r2SCAN run on Sn4Si7C (space group Pm, #6), +1% isotropic strain within the (010) plane finished: D(E) averaged from about 0.4 eV below to about 0.4 eV above EF = 0.122 states/eV per atom, strain energy = 2.074 meV atom⁻¹, mean in-plane stress (negative in compression) = 1.575 GPa
HSE06 run on Co6TiSi4 (space group P-6m2), at 8 GPa finished: D(E) averaged from about 0.4 eV below to about 0.4 eV above EF = 0.322 states/eV per atom